Simulation summary

Task: estimate the r2SCAN+rVV10 result for the reaction [C5HF6O2]* + MoO2Cl2 → Cl* + [C5HF6O2]MoO2Cl* at a full inhibitor layer of hexafluoroacetylacetone (enol) (bound by Hhfac → C5HO2F6* + ½ H2; 2.6 per nm²) on clean Mo(110) (cell footprint 1.54 nm²) (remark: not checked against measurements).
Answer: ΔE_rxn (separated reactants → adsorbed products) 0.40 eV

Q: What does HSE06-D3(BJ)//r2SCAN+rVV10 give for the reaction HCOOH → O2CH* + H* (by O-H scission, opening one of the surface's Si-O bonds) on amorphous SiO2 with 4.1 OH per nm² (1.45 nm² cell) (remark: not checked against measurements; one patch of a glass that a learned potential made; the slab has a lower form)?
A: The energy of the adsorbed products relative to the separated reactants, with surface annealing is -1.05 eV.

Q: What does RPBE//rev-vdW-DF2 give for scission of surface-bound CHCHC into surface-bound CHC and CH on Rh(211) (remark: not checked against measurements)?
A: The energy of reaction with all species adsorbed separately is -0.22 eV.

Q: What does rev-vdW-DF2 on r2SCAN+rVV10 geometries give for the reaction Si-C + HCl → Si-Cl + H-C of one molecule with one Si-C bond in organosilicate glass (SiCOH) with CH2 as a quarter of its bridges (modelled as Si32C16O48H32) (at one 1.86 Å bond picked as typical, with the attacked Si bonded to 2 O and 2 C, and the leaving C to 2 H and 2 Si at angles of 107°, 110° and 115° to the bond) (remark: the same calculation in r2SCAN+rVV10 missed its lab check on reaction energies; the glass is a bond-switching model)?
A: The E(product) − E(empty glass) − E(free molecule) is 0.28 eV.

Q: What does rev-vdW-DF2 give for the reaction NiCp(NO)* → Ni(cyclo[CCHCHCHCH])(NO)* + H* on Ni(111) (remark: this method puts whole depositions too far uphill; a ligand is bound by another atom than usual)?
A: The energy of reaction with all species adsorbed separately is -0.58 eV.

Q: What does optB88-vdW//rev-vdW-DF2 give for the surface step CH₃C(O)CHC(CH₂)O* + O* → CH₂C(O)CHC(CH₂)O* + OH* on the (111) face of platinum (remark: not checked against measurements)?
A: The energy of reaction with all species adsorbed separately is 0.00 eV.

Q: What does RPBE//r2SCAN+rVV10 give for the etch step *Hf + *OH + HCl(g) → *Hf-Cl + H2O(g) (HCl turning OH into H2O) on aminated monoclinic HfO2(001), with 3.8 bridging NH2 and 3.8 bridging OH per nm² (1.06 nm² cell) (remark: not checked against measurements; other bonds change too; the surface is metastable, as it has a lower form)?
A: The net reaction energy including product desorption, relative to the separated reactants is 0.46 eV, the E(adsorbed products) − E(separated reactants) is -0.59 eV and the desorption energy of the gaseous reaction product is 1.05 eV.

Task: estimate the r2SCAN+rVV10//rev-vdW-DF2 result for cleavage of hydrogen from surface-bound CH₄, with CH₃ and H both staying adsorbed, on Mo₃Si(110) terminated by silicon (remark: not checked against measurements).
Answer: energy of reaction with all species adsorbed separately 0.21 eV

Q: What does optB88-vdW//rev-vdW-DF2 give for the dissociation of adsorbed CCHCH(C)O into adsorbed CCHCHC and O on Ir(211) (remark: not checked against measurements)?
A: The energy of reaction with all species adsorbed separately is -1.09 eV.

Q: What does r2SCAN on r2SCAN+rVV10 geometries give for the reaction P=O + HF → P(F)-OH of one molecule with one P=O bond in Si₂₈B₆P₄O₇₅ model of BPSG with three B and two P for every 14 Si (at one 1.46 Å bond picked for a low transition state and for a low product, with the attacked P bonded to 4 O, and the double bond's O to 1 P) (remark: the same calculation in r2SCAN+rVV10 missed its lab check on reaction energies; the glass is a bond-switching model)?
A: The E(product) − E(empty glass) − E(free molecule) is -0.43 eV.

Q: What does r2SCAN+rVV10//rev-vdW-DF2 give for the surface step AlH₃Cl* + TiCl₃* → TiHCl₃* + AlH₂Cl* on the aluminum-terminated (110) face of Al₃Ti (remark: this method puts whole depositions too far uphill; may include the slab's own magnetism)?
A: The energy of reaction with all species adsorbed separately is -0.40 eV.

Q: What does r2SCAN+rVV10//rev-vdW-DF2 give for the transfer of a cyclo[CH₂CHCHCHCHCH] ligand from Ru(cyclo[CH₂CHCHCHCHCH])(CO)₃* to the Al-terminated RuAl(100) surface, leaving Ru(CO)₃* (remark: this method puts whole depositions too far uphill)?
A: The energy of reaction with all species adsorbed separately is -1.94 eV.

Q: What does rev-vdW-DF2 give for the surface reaction Ti(CH₃)Cl(ad) → TiCl(ad) + CH₃(ad) on Si-terminated TiSi₂(021) (C49 phase, axis order a < c < b) (remark: this method puts whole depositions too far uphill)?
A: The energy of reaction with all species adsorbed separately is -0.77 eV.

Task: estimate the rev-vdW-DF2//r2SCAN+rVV10 result for the reaction Hf(NEtMe)4 → C12H31HfN4* + H* (by C-H scission; Hf(NEtMe)4 = tetrakis(ethylmethylamido)hafnium) on bare Cu(111) (1.48 nm² cell) (remark: not checked against measurements).
Answer: ΔE_rxn (separated reactants → adsorbed products) -1.05 eV

Q: What does r2SCAN+rVV10 give for the reaction [C6H5N]H* + Hf(NMe2)4 → [C6H5N]Hf(NMe2)3* + HNMe2 (Hf(NMe2)4 = tetrakis(dimethylamido)hafnium) at a full inhibitor layer of aniline (bound by aniline + OH* → C6H6N* + H2O; 2.7 per nm²), less one molecule per cell, on OH-terminated a-MoO₃ (4.1 OH/nm²) as a model for molybdenum native oxide (cell footprint 1.46 nm²) (remark: not checked against measurements; one patch of a glass that a learned potential made)?
A: The ΔE_rxn (separated reactants → adsorbed products) is -1.75 eV and the energy of the separated products relative to the separated reactants is -0.84 eV.

Task: estimate the r2SCAN+rVV10//rev-vdW-DF2 result for the surface reaction SiH₃F* → SiH₂F* + H* on the Si-terminated IrSi(011) surface (axes b < a < c) (remark: not checked against measurements).
Answer: energy of reaction with all species adsorbed separately -2.00 eV